First-principles data

polar o-ZrO₂ co-doped on the cation sublattice with Gd (6.25%) and Nb (6.25%) (fully relaxed, one Zr₂₈Gd₂Nb₂O₆₄ special quasirandom structure (SQS), single-domain, x_1 along the long axis and x_3 along P, with P referenced to fluorite) was studied in r2SCAN (remark: not checked against measurements), where its stiffness tensor element c11 equals 326 GPa, its stiffness tensor element c22 equals 373 GPa, its stiffness tensor element c33 equals 365 GPa, its stiffness tensor element c23 equals 122 GPa, its stiffness tensor element c13 equals 95 GPa and its stiffness tensor element c12 equals 124 GPa.